Simulation summary

Ru diffusion along the Σ3 (112)[1-10] symmetric tilt grain boundary in fcc Rh; PBEsol (remark: the same calculation in r2SCAN missed its lab check); energy of the substitutional Ru above the most stable state of Ru there 0.00 eV; energy of the pair of substitutional Ru and a vacancy on Rh sites above the most stable state of Ru there 1.69 eV; energy of the Ru interstitial or interstitialcy above the most stable state of Ru there 2.83 eV
Ru diffusion along the coincidence interface of Cu(111) with two sheets of graphene, near-coincidence match of 12:13 surface cells, in-plane rotation 16.1°, misfit accommodated by straining graphene -1.5% and -1.5%; r2SCAN+rVV10 (remark: the same calculation in r2SCAN missed its lab check; an idealized interface); energy of the substitutional Ru above the most stable state of Ru there 0.00 eV; energy of the pair of substitutional Ru and a vacancy on Cu sites above the most stable state of Ru there 0.88 eV; energy of the Ru interstitial or interstitialcy above the most stable state of Ru there 0.94 eV